crystal	symmetry	case	method	remark	result
HfZrHgIn	I4/mmm	at p = 15 GPa	r²SCAN	without LO-TO splitting	highest-frequency Γ mode without LO–TO splitting 237 cm^-1
KPbTlBr₆	P312	-	HSE	doubtful	harmonic mean of the directional hole effective masses 4.182 m₀
MgTiF₆	Fm3̄m	-	HISS	-	calculated electronic band gap 7.89 eV
YNi₂Zn₃	P6/mmm	-	BLYP	-	volume per atom 15.6 Å^3/atom
CaLa₂AlO	P4/mmm	-	SevenNet-0 (machine-learned potential)	-	bulk modulus 63 GPa
Ta2Ti2CN	Imm2	-	r²SCAN	-	density of states within about 0.2 eV of the Fermi energy 0.461 states/eV per atom; Drude ħω_p (rms average over x, y and z) 3.220 eV; direction-averaged resistivity scaling figure of merit (ρ_0λ) 17.69 10⁻¹⁶ Ω m²
NiPt2Au9	C2/m	-	LDA	-	volume per atom 15.9 Å^3/atom
CaPb₃F₈	Pm3̄m	-	HSE	-	calculated electronic band gap 5.79 eV
ZnInGaS₄	I4̄	with the lattice vectors of ZnInGaSe₄	r²SCAN	without LO-TO splitting	highest-frequency Γ mode without LO–TO splitting 311 cm^-1
Fr₃Cs₃H₂Br₄	C2/m	-	GGA-PBEsol	-	m_e* 0.44 m₀
Hf₂GaN	P6₃/mmc	+0.5% strain applied along the [11̄00] axis	r²SCAN	-	density of states within about 0.2 eV of the Fermi energy 0.288 states/eV per atom; total energy per atom referenced to zero strain 0.296 meV/atom; uniaxial stress σ (positive in tension) 1.290 GPa
CsRbHOCl	P1	biaxially strained by +1.5% in the (001) plane, cell otherwise fixed	MACE-MPA-0 (machine-learned potential)	-	frequency of the lowest Γ-point optical mode (negative values denote imaginary frequencies) 34.91 cm^-1
Ru₃Ga	Fm3̄m	-	HSE12s	without LO-TO splitting	highest-frequency Γ mode without LO–TO splitting 214 cm^-1
MgCu₂S₂	P3̄m1	-	PBEsol+D3	-	calculated minimum vertical band gap 1.138 eV
SnWPt₂S₄Se₄	C2/m	-	r²SCAN+rVV10	-	volume per atom 21.5 Å^3/atom
SrAg₂AlGe	C2	-	HSE	-	volume per atom 22.0 Å^3/atom
Sn₂PbSiO₈	Imm2	-	mBEEF	doubtful: it includes the strain energy of another functional's geometry	formation energy from the elements -1.77 eV/atom
InGa2AlSb4	I-4	-	HSE	-	calculated electronic band gap 0.97 eV
TaNb₅C₃	R3	-	HSE	-	density of states within about 0.2 eV of the Fermi energy 0.228 states/eV per atom
K₂Cd₂OSe₂	C2/m	(010) biaxial strain, ε = +3%	HSE	-	calculated electronic band gap 2.07 eV
Ga₂Se₂S	Cm	-	HSE06+D3(BJ)	-	volume per atom 21.3 Å^3/atom
LiFeF₆	R3̄	-	LDA	-	frequency of the lowest Γ-point optical mode (negative values denote imaginary frequencies) 136.1 cm^-1
NaPtPS4	I4/mcm	at 1 GPa	r²SCAN	-	static dielectric constant ε_0 7.4
RbIF2	P63/mmc	on the lattice of CsIF2	r²SCAN+D3(BJ)	-	calculated minimum vertical band gap 2.829 eV